DFT results

With r2SCAN, we obtain for an O atom (bonded to 2 Ga and 1 Zn; 3.04 Å from the defect) at an O vacancy holding two H (charge 0; as two H on metals; the missing O was bonded to 1 Ga and 3 Zn; nearest metals Ga at 1.9 Å, Zn at 2.0 Å, Zn at 2.0 Å, Zn at 2.3 Å and Ga at 3.4 Å) in amorphous InGaZnO_x (In/Ga/Zn molar ratio 1/3/6) (remark: not checked against measurements; a learned potential made the glass; with the core hole its sign may differ) an initial-state O 1s binding-energy shift (relative to its element's mean in the defect-free film) of 0.27 eV and an initial-state O 1s binding-energy shift (relative to the same atom without the defect) of 0.00 eV. Calculations on the Na interstitial at an extrinsic (0001) SF in GaN [P6_3mc] (charge state +1) with r2SCAN (remark: not checked against measurements) yield a segregation energy (on the lowest site in or beside the fault, negative if bound, from the side of the polar fault on which the guest's energy is lower) of 0.291 eV. Calculations on the aqueous cleavage of the Si-Si bond of SiH2-SiH2 in the ring SiH2(SiH2)3 (a cluster model of amorphous silicon) by F⁻ (3 additional explicit water molecules, 1 M etchant, associative pathway, not the lowest path found) with ωB97M-V/SMD//B3LYP-D4 (remark: this method missed its lab check) yield a Gibbs energy barrier at 25 °C (largest rise from the reactants or any minimum reached first) of 55.3 kJ/mol. Calculations on Si at the (10-12)[1-210] symmetric tilt grain boundary in hcp Ru (substituting for Ru, 2.92 solute atoms per nm²) with PBEsol + Landauer transport (remark: the same calculation in r2SCAN missed its lab check on pure metals' clean boundaries; may not be converged) yield a specific resistance added to the clean boundary's of 0.016 fΩ m², a specific resistance of 0.560 fΩ m², a mean electron reflection probability of 49.2 % and a Landauer conductance per area of 0.8784 ×10¹⁵ S/m². With ωB97M-V/SMD//B3LYP-D4 with no outer waters, we obtain for [Al(H2O)6]³⁺(aq) + C3H6NO2⁻(aq) ⇌ [Al(C3H7NO2)(OH)(H2O)4]²⁺(aq) + H2O (ligand, in any protonation state: β-alaninate) (remark: this method missed its lab check; the method's mean absolute error on like measurements is 8.1 log units) a log10 of the binding constant at 25 °C of 21.6 and a standard Gibbs energy of reaction at 25 °C of -123.1 kJ/mol. Calculations on a self-supporting film (orientation (111), thickness 1.72 nm) of ZrN [Fm-3m] (13 atomic planes, top and bottom surfaces terminated by zirconium) with r2SCAN (remark: magnetic here, unlike the bulk, perhaps spuriously; functionals differ widely on its moments) yield a largest atomic magnetic moment of 0.32 μB, a lowest atomic magnetic moment (negative if opposed to the largest) of -0.06 μB and a net sum of the atomic magnetic moments (per 13-atom cell) of 0.60 μB. With r²SCAN+rVV10, we obtain for tetragonal (P42/nmc) ZrO2 with Ga on 12.5% of the cation sites and compensating vacancies on 3.12% of the O sites (stress-free, one quasi-random Zr28Ga4O62 cell) (remark: the tetragonal cell is distorted, and is tetragonal only on average) an effective coordination number of Ga of 4.3, a mean bond length of Ga of 1.900 Å, an effective coordination number of Zr of 6.6, a mean bond length of Zr of 2.144 Å, an effective coordination number of O of 3.2 and a mean bond length of O of 2.108 Å. Calculations on the reaction AlH3(N(CH3)3)* → AlH2(N(CH3)3)* + H* on Al/Ni-terminated NiAl(110) precovered with 1.8 (Cp) per nm² (simulation cell of 1.64 nm² in the surface plane) with r²SCAN+rVV10//rev-vdW-DF2 (remark: the same calculation in rev-vdW-DF2 missed its lab check on clean surfaces' barriers; the clean surface's cell may differ in width) yield an energy of the transition state less that on the clean surface, both relative to the gas of 0.28 eV. With PBEsol ΔSCF on r²SCAN geometries, we obtain for substitutional boron on the carbon site next to substitutional arsenic on the silicon site in 4H-SiC (4H polytype, charge 0, on the C site with 4 Si at 1.89 Å and the Si site with 4 C at 1.89 to 1.90 Å, atom: As with 1 B at 1.93 Å and 3 C at 1.94 to 1.95 Å, part of the defect) (remark: such values missed their lab check) a core-level As 3d binding-energy shift (relative to As on Si's site at charge +1) of -1.04 eV. With scalar-relativistic LDA, we obtain for an isolated pair of neutral B and Zr atoms (lowest electronic state found, relative to the separate atoms) (remark: not checked against measurements) an interaction energy (0.125 Å apart) of 9348.1 eV, an interaction energy (0.15 Å apart) of 6746.4 eV, an interaction energy (0.2 Å apart) of 3923.6 eV, an interaction energy (0.25 Å apart) of 2543.1 eV, an interaction energy (0.3 Å apart) of 1730.0 eV and an interaction energy (0.35 Å apart) of 1195.6 eV. With r²SCAN+rVV10, we obtain for a full inhibitor layer of bis(dimethylamino)dimethylsilane (bound by SiMe2(NMe2)2 + H* → SiC4H12N* + C2H7N) on β-Si3N4(0001) surface with OH and NH densities of 6.0 and 6.0 nm⁻², respectively (A = 1.50 nm², θ = 2.0 molecules nm⁻²) (remark: the slab has a lower form) a diameter of the widest opening once the most weakly held molecule is removed of 6.7 Å, a fraction of the surface covered by the molecules' van der Waals spheres of 0.85, a diameter of the widest opening of 1.3 Å and a mean height of the molecules' top atoms above the surface of 3.9 Å. With scalar-relativistic r²SCAN, we obtain for an isolated He⁰–Mo⁰ atom pair (lowest electronic state found, positive when Mo carries the partial positive charge) a dipole moment (1.3 Å apart) of 0.59 D, a dipole moment (1.4 Å apart) of -3.30 D, a dipole moment (1.5 Å apart) of -3.14 D, a dipole moment (1.6 Å apart) of -2.92 D, a dipole moment (1.8 Å apart) of -2.42 D and a dipole moment (2 Å apart) of -1.93 D. With HSE06, we obtain for an O vacancy near the interface of amorphous SiO2 on amorphous InGaZnO4 (model 2) (1.8 Å into the amorphous SiO2 from interface 2, total charge 0, reaction: the O vacancy + H2 → 2 H on its cations) (remark: one path at one site in one model; may include a change elsewhere in the stack; not checked against measurements) an energy of the initial state relative to the neutral site alone and H2 in the gas of 0.10 eV, an energy of the transition state relative to the neutral site alone and H2 in the gas of 1.91 eV and an energy of the final state relative to the neutral site alone and H2 in the gas of -0.10 eV. With r2SCAN, we obtain for polar orthorhombic (Pca21) Hf0.5Zr0.5O2 with Ca on 3.12% of the cation sites and compensating vacancies on 1.56% of the O sites ((111) film at +3% biaxial strain, one quasi-random Zr16Hf15CaO63 cell, single domain, axis 1 the long one and 3 along the polarization as counted from fluorite) (remark: not checked against measurements) a piezoelectric constant d33,f of a clamped film (along its normal) of 2.60 pm/V. Calculations on the gas-phase reaction SiBr4 → SiBr3 + Br with ωB97M-V//PBE0-D3(BJ) yield a bond dissociation enthalpy at 298 K of 362.1 kJ/mol, a Gibbs energy of reaction at 298 K and 1 bar of 316 kJ/mol, a Gibbs energy of reaction at 500 K and 1 bar of 284 kJ/mol and a Gibbs energy of reaction at 700 K and 1 bar of 253 kJ/mol. Calculations on the gas-phase dissociative ionization e⁻ + IrCp(CO)(py) → Ir(CO)(py) + Cp⁺ + 2 e⁻ (py: pyridine) with PBE0-D3(BJ)//ωB97X-D3(BJ) (remark: not checked against measurements) yield a thermochemical threshold energy at 0 K of 11.35 eV. Calculations on a self-supporting film (orientation (100), thickness 0.88 nm) of CoSi [P2_13] (thickness: 16 atomic layers, termination on both faces: Co/Si cut 0.87 Å above the next Co/Si layer, temperature: 300 K, current direction: more conductive in-plane <100>) with PBEsol + non-self-consistent spin-orbit coupling on rescaled r²SCAN geometries (remark: not checked against measurements; functionals differ widely on its moments) yield a ballistic conductance per width (Fermi level shifted by -0.2 eV) of 2.98 G₀/nm, a ballistic conductance per width (Fermi level shifted by -0.1 eV) of 3.55 G₀/nm, a ballistic conductance per width (Fermi level shifted by +0.1 eV) of 3.74 G₀/nm and a ballistic conductance per width (Fermi level shifted by +0.2 eV) of 2.62 G₀/nm. With ωB97M-V//ωB97X-D3(BJ), we obtain for the gas-phase dissociative ionization e⁻ + RhMe(CO) → Rh(CO) + CH3⁺ + 2 e⁻ (remark: not checked against measurements; unsure, as CCSD(T) disagrees) a thermochemical threshold energy at 0 K of 11.86 eV. Calculations on a single HF molecule on freestanding graphene with a pore formed by removing two fused rings (ten carbons) and capping each of the 8 edge atoms with one H with r²SCAN+rVV10 (remark: r2SCAN+rVV10 missed its lab check on the few such cases measured) yield an adsorption energy (in its physisorption well, negative if bound) of -0.274 eV and a barrier to pass through the sheet from its physisorption well of 0.247 eV. With optB88-vdW//rev-vdW-DF2, we obtain for H2 on CH2CHCH2/Rh(111) at a precoverage of 3.0 CH2CHCH2/nm² (simulation cell of 1.01 nm² in the surface plane) (remark: the same calculation in rev-vdW-DF2 missed its lab check on clean surfaces; an adsorbed state may be short-lived; it may split as it lands) an adsorption energy (negative if bound) of -0.22 eV and a change in adsorption energy from the clean surface (positive if weaker) of 0.17 eV. With LC-ωPBE-D3(BJ)/SMD//B3LYP-D4 with no outer waters, we obtain for the aqueous conversion of [In(C2H3N3)(OH)(H2O)4]²⁺ (octahedral, singlet, ligand bound by 1 ring N, protonated at ring N) to [In(C2H2N3)(H2O)6]²⁺ (pentagonal bipyramidal, singlet, ligand bound by 1 ring N) (balanced by liquid water; ligand, in any protonation state: 1,2,3-triazole) (remark: not checked against measurements) a standard Gibbs energy change at 25 °C of 36.2 kJ/mol. With rev-vdW-DF2, we obtain for an adlayer of NH on Si/Ti-terminated Ti5Si3(0001) (1.44 nm² cell) (remark: not checked against measurements; the surface itself rearranges; the program warned about an electronic state) a mean formation energy per adsorbate (12.5 per nm², against NH3(g) and H2(g)) of -0.66 eV and a mean formation energy per adsorbate (14.6 per nm², against NH3(g) and H2(g)) of -0.57 eV. Calculations on substitutional antimony on the sulfur site in zincblende ZnS [F-43m] with DD-RSH-CAM (remark: this method missed its lab check on levels) yield a zero phonon line (electron capture at charge 0) of 2.10 eV, a relaxation energy (electron capture at charge 0) of 0.47 eV, a mean phonon energy (electron capture at charge 0) of 30 meV, a lower bound on the Huang Rhys factor (electron capture at charge 0) of 15.6, a classical barrier to nonradiative capture (electron capture at charge 0) of 1.45 eV and an emission peak if radiative (electron capture at charge 0) of 1.64 eV. Calculations on the gas-phase reaction Al(N(CH3)2)2Cl → AlH(N(CH3)2)Cl + CH3NCH2 with transition-state theory on r²SCAN-D4//PBE0-D3(BJ) with Lindemann falloff (remark: the same calculation in ωB97M-V missed its lab check on main-group rates; the saddle lies below the separated products) yield a log10 of the rate constant in s⁻¹ (300 °C, in 100 Pa of N2) of -1.2.